First-principles data

SnAl₃V₁₂ in No. 47 by HSE06 hybrid DFT -> density of states within about 0.4 eV of the Fermi energy 0.917 states/eV per atom
RuTa₂ in No. 164, ruthenium-site gold (AuRu), on 1 of 12 sublattice sites by DFT (PBEsol) -> density of states within about 0.4 eV of the Fermi energy 0.580 states/eV per atom